Crystal & Symmetry & Case & Method & Result \\
\hline
Nb-Ru-Al compound NbRu$_2$Al & P4/mmm & (110) face, 6.6 Å film & DFT-LDA & electronic density of states near the Fermi level (within about 0.2 eV) 0.808 states/eV per atom \\
Fe-Co-Pd compound FeCoPd$_2$ & Pmmm & (110) face, 4.4 Å film & r2SCAN meta-GGA & electronic density of states near the Fermi level (within about 0.2 eV) 0.524 states/eV per atom; electron spin polarization in an energy window around E$_F$ -40.19 %; maximum site-projected spin moment 3.367 Bohr magnetons \\